First-principles data

We ran DFT-LDA on SnSi7C8 [No. 8] (uniaxial strain ε = -4.5% along [001]) and found that its hole effective mass (harmonic mean over directions) is 0.979 m₀.